First-principles data

PET-OMat-S (machine-learned potential) run on Pt₈SiGe₃ (space group I4/mmm) finished: compression modulus = 180 GPa
Stillinger-Weber (force field) run on Zn3STe2 (space group C222) finished: compression modulus = 82 GPa
PET-OMat-S (machine-learned potential) run on Al₃InPAs₂Sb (space group Amm2) finished: compression modulus = 65 GPa
r²SCAN+D3(BJ) run on ThS₃ (space group P2₁/m) finished: compression modulus = 35 GPa
PBEsol run on FeTeS (space group Pmn2₁) finished: compression modulus = 133 GPa
PET-OMAD-S (machine-learned potential) run on BaPd2PAs (space group P4/mmm) finished: compression modulus = 58 GPa
MACE-MPA-0 (machine-learned potential) run on GaAlB₄N₆ (space group P3m1) finished: compression modulus = 263 GPa
PBE run on In₃Al₃P₃Sb₂As (space group Pmm2) finished: compression modulus = 55 GPa
SevenNet-0 (machine-learned potential) run on CoNiGeSi (space group Pmc2₁) finished: compression modulus = 161 GPa
SevenNet-l3i5+D3(BJ) (machine-learned potential) run on LuNbS₆ (space group Pm) finished: compression modulus = 39 GPa
PET-OMat-S (machine-learned potential) run on Zn4SnSiGe2N8 (space group P1) finished: compression modulus = 156 GPa
PET-OMat-S (machine-learned potential) run on CoNiAl₂ (space group P2₁) finished: compression modulus = 154 GPa
Stillinger-Weber (force field) run on Cd₃ZnTe₂S₂ (space group Cmm2) finished: compression modulus = 57 GPa
LDA run on CdTiCl₆ (space group C2) finished: compression modulus = 17 GPa
SevenNet-l3i5 (machine-learned potential) run on BaPbSO₅ (space group Cm) finished: compression modulus = 33 GPa
PET-OMat-S (machine-learned potential) run on Mn₂CoNi (space group P4/mmm) finished: compression modulus = 168 GPa